{"formula": "ZnAlBO4", "sg": "I-4", "case": "at 4 GPa", "xc": "PBEsol", "volume [Å³/atom]": 10}
{"formula": "ordered PbGe0.5Si4.5", "sg": "P3m1", "xc": "PET-MAD-S 1.6 (machine-learned potential)", "volume [Å³/atom]": 23}
{"formula": "Ba3Lu2S6", "sg": "I4/mmm", "xc": "r2SCAN", "volume [Å³/atom]": 29}
{"formula": "Zn3GaAlS6", "sg": "R3m", "xc": "r2SCAN", "volume [Å³/atom]": 19}